Computed values

harmonic transition-state theory on r2SCAN+rVV10//rev-vdW-DF2 gives the reaction BC* → B* + C* on Al/Ni-terminated NiAl(110) (remark: the same calculation in rev-vdW-DF2 missed its lab check on barriers; the saddle has no imaginary mode on a rigid slab) a log10 of the rate constant of the forward reaction in s⁻¹ at 200 °C of -2.2, a log10 of the rate constant of the forward reaction in s⁻¹ at 300 °C of 0.4, a log10 of the rate constant of the forward reaction in s⁻¹ at 400 °C of 2.3 and a log10 of the reverse rate coefficient in s⁻¹ per surface site at 300 °C, for unit coverages of the reacting species of -0.6.